Simulation summary

Task: estimate the transition-state theory on RPBE with r2SCAN+rVV10's prefactor result for a single Ta adatom on Mo(110) under 1.5% of biaxial compression (remark: not checked against measurements).
Answer: surface-diffusion hop rate per path, lowest-barrier direction, 25 °C 5700 s⁻¹, surface-diffusion hop rate per path, lowest-barrier direction, 100 °C 280000 s⁻¹, surface-diffusion hop rate per path, lowest-barrier direction, 250 °C 2.3e+07 s⁻¹ and surface-diffusion hop rate per path, lowest-barrier direction, 400 °C 2.7e+08 s⁻¹

Task: estimate the DFT-r2SCAN result for oxygen in an interstitial position next to hydrogen in an interstitial position in zinc-blende Si$_{0.5}$Ge$_{0.5}$ (ordered compound, not a random alloy, M$_{tot}$(q = +1) = 0 μB, M$_{tot}$(q = 0) = 1 μB, q = +1 in a local, not global, energy minimum) (remark: one charge is never the lowest (negative U)).
Answer: mass-weighted displacement ΔQ between charge states +1 and 0 7.32 amu^½ Å and peak atomic displacement for the +1/0 charge-state pair 1.05 Å